| formula | system | theory | remark | result |
|---|---|---|---|---|
| dehydrated amorphous SiO2 with 1.4 free OH groups per nm² and strained, exposed Si atoms | reaction MoOCl4 → MoOCl2* + Cl* + Cl* (in which further bonds part too, opening one of the surface's Si-O bonds), 1.45 nm² cell | r2SCAN+rVV10 | one patch of a glass that a learned potential made; the slab has a lower form | d_TS(Mo–O) of the bond formed in the reaction 2.11 angstrom; d_TS(Cl–Si) of the bond formed in the reaction 2.17 angstrom; Mo–Cl separation at the saddle point for the bond that breaks 2.58 angstrom; O–Si separation at the saddle point for the bond that breaks 2.14 angstrom; lower bound on the imaginary frequency of the transition state 69 1/cm |
| clean (-111) facet of monoclinic HfO2 | reaction MoF6 → MoF5* + F* (dissociative adsorption), 1.31 nm² cell | r2SCAN+rVV10 | the saddle covers only a later part of the step | d(Mo–O) at the TS (bond formed) 2.63 angstrom; d(F–Hf) at the TS (bond formed) 2.13 angstrom; transition-state interatomic distance of the Mo–F bond broken in the reaction 3.57 angstrom; lower bound on the imaginary frequency of the transition state 82 1/cm |
| Cu2O(100) with 5.6 bridging OH per nm² (a model of copper's native oxide) | reaction MoOCl4 → MoOCl3* + Cl*, 1.43 nm² cell | r2SCAN+rVV10 | - | d_TS(Mo–O) of the bond formed in the reaction 2.13 angstrom; d_TS(Cl–Cu) of the bond formed in the reaction 2.51 angstrom; Mo–Cl separation at the saddle point for the bond that breaks 3.43 angstrom; lower bound on the imaginary frequency of the transition state 52 1/cm |
| a-TiO2 with a surface OH coverage of 4.1 per nm² | reaction MoF6 → MoF5* + F*, 1.46 nm² cell | r2SCAN+rVV10 | one patch of a glass that a learned potential made | d_TS(Mo–O) of the bond formed in the reaction 1.88 angstrom; d_TS(F–Ti) of the bond formed in the reaction 1.86 angstrom; Mo–F separation at the saddle point for the bond that breaks 2.64 angstrom; lower bound on the imaginary frequency of the transition state 90 1/cm |
| Ru(0001), with a quarter layer of O in hcp hollows (2×2) | reaction MoO2Cl2 → MoOCl2* + O*, 1.01 nm² cell | r2SCAN+rVV10 | - | Mo–O separation at the saddle point for the bond that breaks 2.69 angstrom; lower bound on the imaginary frequency of the transition state 42 1/cm |